Simulation summary

Within r2SCAN meta-GGA, HfVGa [Imma] is found to have a magnetisation μ0M of 0.064 T and a spin polarization at EF of 10 %. Co8Si [I4/mmm] was studied in r2SCAN meta-GGA, where its local magnetic moment on Si equals -0.05 μ_B. Ba₂Mg₆In₃ [P6̄2m] was studied in r2SCAN meta-GGA, where its average QTAIM atomic volume of Ba equals 31.4 Å3, its average QTAIM atomic volume of Mg equals 16.4 Å3 and its average QTAIM atomic volume of In equals 58.1 Å3. Within r²SCAN shifted to the HSE06 gap, BaSrTaN₃ [C2/c] is found to have a refractive index (589 nm, nearly ⊥ bc plane) of 2.57, an index of refraction for b-polarized light (589 nm) of 2.63 and a refractive index (589 nm, 8° from c) of 2.81.